formula, symmetry, theory, result, measured
tetragonal CuNi3O4, "I4/mcm, #140", r2SCAN+U, density 6.82 g/cc; energy above the convex hull of competing phases 30 meV atom⁻¹, -
trigonal Cr2BeSi3, "P3112, #151", r2SCAN, density 4.86 g/cc; energy above the convex hull of competing phases 100 meV atom⁻¹; cohesive energy (E_coh) 4.30 eV atom⁻¹; density of states at the Fermi energy 0.38 per eV per atom, -
Cu5Si, P-62m, r2SCAN, density 8.31 g/cc; energy above the convex hull of competing phases 15 meV atom⁻¹; cohesive energy (E_coh) 4.08 eV atom⁻¹; density of states at the Fermi energy 0.31 per eV per atom, "Cu5Si (γ, β-Mn type, P4132): density = 7.94 g/cm³"
o-MoRuP, -, r2SCAN, density 9.36 g/cc; energy above the convex hull of competing phases -40 meV atom⁻¹; cohesive energy (E_coh) 5.67 eV atom⁻¹; density of states at the Fermi energy 0.41 per eV per atom, -
tetragonal Hf2TiO6, "P42/mnm, #136", r2SCAN, density 7.82 g/cc; energy above the convex hull of competing phases 50 meV atom⁻¹; cohesive energy (E_coh) 7.42 eV atom⁻¹, -
CaV4O11, C2/m, r2SCAN, density 3.38 g/cc; energy above the convex hull of competing phases 31 meV atom⁻¹; cohesive energy (E_coh) 5.89 eV atom⁻¹, -
InSn2Bi, Pmmn, r2SCAN+rVV10, density 8.28 g/cc; energy above the convex hull of competing phases 68 meV atom⁻¹; cohesive energy (E_coh) 2.98 eV atom⁻¹; density of states at the Fermi energy 0.45 per eV per atom, -
rhombohedral MgBe2Ti5CN6, "R3m, #160", r2SCAN, density 4.66 g/cc; cohesive energy (E_coh) 6.14 eV atom⁻¹; density of states at the Fermi energy 0.289 per eV per atom, -
monoclinic Sm2CuFeO6, "P21/c, #14", r2SCAN+U, density 7.53 g/cc; energy above the convex hull of competing phases 13 meV atom⁻¹, -
tetragonal Cs2ThNi6P6, "I4/mmm, #139", r2SCAN, density 6.01 g/cc; energy above the convex hull of competing phases 65 meV atom⁻¹; cohesive energy (E_coh) 4.42 eV atom⁻¹; density of states at the Fermi energy 0.50 per eV per atom, -
orthorhombic RuIr3O8, "Immm, #71", r2SCAN, density 10.55 g/cc; energy above the convex hull of competing phases -1 meV atom⁻¹; cohesive energy (E_coh) 5.22 eV atom⁻¹; density of states at the Fermi energy 0.42 per eV per atom, -
monoclinic Rb2PrInCl6, "P21/c, #14", r2SCAN+rVV10, density 3.18 g/cc; energy above the convex hull of competing phases 72 meV atom⁻¹, -
Cu2SiSe2S, Cmc21, r2SCAN, density 4.90 g/cc; energy above the convex hull of competing phases 32 meV atom⁻¹; cohesive energy (E_coh) 3.81 eV atom⁻¹, -
CaPd3B, R3m, r2SCAN, density 7.90 g/cc; energy above the convex hull of competing phases 85 meV atom⁻¹; cohesive energy (E_coh) 4.68 eV atom⁻¹; density of states at the Fermi energy 0.47 per eV per atom, -
orthorhombic Ni2Pt, "Immm, #71", r2SCAN, density 14.04 g/cc; energy above the convex hull of competing phases 15 meV atom⁻¹; cohesive energy (E_coh) 5.08 eV atom⁻¹; density of states at the Fermi energy 1.12 per eV per atom, -
triclinic ReB2S4, "P-1, #2", r2SCAN+rVV10, density 4.97 g/cc; energy above the convex hull of competing phases 32 meV atom⁻¹; cohesive energy (E_coh) 5.23 eV atom⁻¹, -
hexagonal Mg2NiGa, "P63/mmc, #194", r2SCAN, density 4.45 g/cc; energy above the convex hull of competing phases 30 meV atom⁻¹; cohesive energy (E_coh) 2.99 eV atom⁻¹; density of states at the Fermi energy 0.30 per eV per atom, -
rhombohedral TaB2, "R-3m, #166", PBEsol, density 12.08 g/cc; density of states at the Fermi energy 0.22 per eV per atom, "TaB2 (AlB2 type, P6/mmm): density = 12.6 g/cm³ (X-ray density)"
orthorhombic Mg2PdAgSnSb, "Pmm2, #25", r2SCAN+rVV10, density 6.47 g/cc; energy above the convex hull of competing phases 31 meV atom⁻¹; cohesive energy (E_coh) 3.33 eV atom⁻¹; density of states at the Fermi energy 0.29 per eV per atom, -
monoclinic CrCoB8, "P2/m, #10", r2SCAN, density 4.51 g/cc; energy above the convex hull of competing phases 33 meV atom⁻¹; cohesive energy (E_coh) 5.93 eV atom⁻¹; density of states at the Fermi energy 0.14 per eV per atom, -
monoclinic LuBi3O6, "Pc, #7", r2SCAN, density 9.57 g/cc; cohesive energy (E_coh) 4.70 eV atom⁻¹, -
orthorhombic Cs2Cu2W3O12, "P212121, #19", r2SCAN+U, density 5.79 g/cc; energy above the convex hull of competing phases 76 meV atom⁻¹, -
rhombohedral Cu3FeTa3O12, "R-3, #148", r2SCAN+U, density 7.71 g/cc; energy above the convex hull of competing phases 19 meV atom⁻¹, -
trigonal Y2NBrF, "P-3m1, #164", rev-vdW-DF2, density 5.35 g/cc; energy above the convex hull of competing phases 40 meV atom⁻¹; density of states at the Fermi energy 0.28 per eV per atom, -